Compound	Space group	System	Functional	Remark	Result
O3 Pb1 Ru1	P21/m, #11	external pressure of 4 GPa	mTASK	-	hole eff. mass (directional harmonic avg.) 0.645 m₀
CsNaBr2	P4/nmm	-	PBEsol+D3(BJ)	-	hole eff. mass (directional harmonic avg.) 1.132 m₀
La1 Na1 O6 Si2	P4/mmm, #123	-	revTPSS	-	hole eff. mass (directional harmonic avg.) 1.127 m₀
BaHfAsPO8	Cm	+2.4% biaxial strain in the (100) plane	DFT-HSE06	doubtful	hole eff. mass (directional harmonic avg.) 3.664 m₀
Li2 Na1 S6 Y3	C2/m, #12	-	DFT-r2SCAN	-	hole eff. mass (directional harmonic avg.) 0.969 m₀; shear modulus (VRH average) 31.81 GPa; Hill Young's modulus EH 78.71 GPa; VRH Poisson's ratio 0.237; longitudinal wave velocity of the polycrystalline aggregate 5.345 km s⁻¹
Cr1 H3 Li3 O3	R3, #146	in the Li3MoO3H3 lattice	DFT-r2SCAN	doubtful	hole eff. mass (directional harmonic avg.) 3.927 m₀
Pb5 S3 Sn1 Te3	P3m1, #156	uniaxially strained by -2.4% along [0001]	DFT-r2SCAN	-	hole eff. mass (directional harmonic avg.) 0.127 m₀; strain energy 2.515 meV atom⁻¹; applied uniaxial stress (σ > 0 for tension) -1.083 GPa
Ba2 Cu1 F1 O2	R-3m, #166	-	TASK	doubtful	hole eff. mass (directional harmonic avg.) 7.693 m₀
NaAs3O4I2	Amm2	-	r2SCAN+D3(BJ)	-	hole eff. mass (directional harmonic avg.) 0.557 m₀
Br2 Cl2 Mg1 Tl2	I4/mmm, #139	-	DFT (LDA)	-	hole eff. mass (directional harmonic avg.) 0.678 m₀
Mg2 S4 Se1 Zn3	Imm2, #44	-	DFT (LDA)	-	hole eff. mass (directional harmonic avg.) 0.478 m₀
Br2 Ca1 Cl1 K1	Cmcm, #63	-	DFT-r2SCAN	-	hole eff. mass (directional harmonic avg.) 1.408 m₀; shear modulus (VRH average) 12.06 GPa; Hill Young's modulus EH 30.78 GPa; VRH Poisson's ratio 0.276; longitudinal wave velocity of the polycrystalline aggregate 3.620 km s⁻¹
AuCoCl3	Cmc21	-	r2SCAN+D3(BJ)	doubtful	hole eff. mass (directional harmonic avg.) 3.376 m₀
C6H6N2O2	Pna21	-	PBEsol+D3	-	hole eff. mass (directional harmonic avg.) 4.243 m₀
Li2MnBr5	Cm	-	DFT-r2SCAN	doubtful	hole eff. mass (directional harmonic avg.) 2.768 m₀
Ga2 S4 Zn1	Fd-3m, #227	-	DFT-PBEsol	-	hole eff. mass (directional harmonic avg.) 0.672 m₀